Within DFT-HSE06, ZnBe3Se4 in I-42m, no. 121 is found to have a calculated electronic band gap of 3.54 eV.
Zn3Al2S6 in R3, no. 146 was studied in DFT-HSE06, where its calculated electronic band gap equals 3.71 eV.
SbSOF9 in Pnma, no. 62 was studied in DFT-HSE06, where its calculated electronic band gap equals 7.22 eV.
Within DFT-r2SCAN, NaCaBr3 in R-3, no. 148 is found to have a calculated electronic band gap of 5.35 eV.